Calculated properties

When TiO in P6̄2m, #189 is calculated with r2SCAN+rVV10, the width of the hyperbolic range of photon energy is 0.00 eV, the chroma C* is 3, the lightness L* is 80, the redness a* is -3, the yellowness b* is 1 and the least plasma energy over polarisations is 1.92 eV.

We ran r2SCAN, harmonic on Tl₄Na in C2/m, #12 and found that its lowest optical phonon at Γ (negative if imaginary) by r2SCAN is 18 cm⁻¹, its highest phonon at Γ without the LO shift by r2SCAN is 112 cm⁻¹, its lowest phonon among the waves that double the cell (negative if imaginary) by r2SCAN is -11 cm⁻¹, its most imaginary phonon (negative, or 0 if there is none) by r2SCAN is -11 cm⁻¹ and its top of the phonon spectrum by r2SCAN is 156 cm⁻¹.

We ran rev-vdW-DF2 on HgBa₂TeF₄ in P3m1, #156 and found that its calculated band gap is 0.70 eV.

When I₂O₅ in C2, #5 is calculated with r2SCAN, the density is 5.20 g/cm³ and the cohesive energy is 2.57 eV/atom. In the lab, I2O5 (P21/c) shows a density of 4.98 g/cm³ (298 K).

We ran r2SCAN on NaLi5Sn2 in R3m and found that its share of sunlight that a flat surface absorbs is 51 %, its plasmonic quality −ε1/ε2 at 633 nm is 0.00, its reflectance at 633 nm is 33 %, its contrast of the reflectance between polarisations at 633 nm is 31 points and its ratio of the second-greatest to the greatest of the three principal plasma energies is 0.80.

We ran r2SCAN+rVV10 on ordered Mg₀.₅Zn₀.₅Se in P4̄m2, #115 and found that its formation energy is -1.12 eV/atom.

We ran r2SCAN on MnHgS₂ in P4̄m2, #115 and found that its mean electron effective mass is 0.25 m_e.

We ran G₀W₀@r2SCAN on Cs₄N₉Br in Im3̄, #204 (start: r²SCAN) and found that its least direct gap by G0W0 from r2SCAN is 6.82 eV and its excess of the least direct gap over the band gap by G0W0 from r2SCAN is 0.41 eV.

We ran phonons alone in r2SCAN, at 300 K on AlCu₃ in P6₃/mmc, #194 and found that its mean free path of electrons at 300 K in r2SCAN is 20.2 nm.

When Sn3IrBO3 in R3 is calculated with r2SCAN+rVV10, the formation energy is -1.39 eV/atom.

When PdLi₃HF₂ in P4mm, #99 is calculated with r2SCAN, the density is 4.29 g/cm³, the energy above competing phases is 77 meV/atom, the cohesive energy is 3.76 eV/atom and the states at Fermi level is 0.08 per eV per atom.

We ran HSE06 on In₂CuLiO₄ in P3̄m1, #164 and found that its calculated least direct gap is 2.84 eV.